First-principles data

TaNbW2Te8 (Pm) by DFT (r2SCAN) (remark: doubtful: it includes the strain energy of another functional's geometry) → mixing energy relative to NbWTe4 and TaWTe4 in the Pmn21 structure 0.201 meV/atom